## β-Y2Si2O7 in C2/m, #12
PBEsol results
theoretical largest gap near E_F: 4.826 eV
theoretical E_LUMO − E_HOMO: 4.826 eV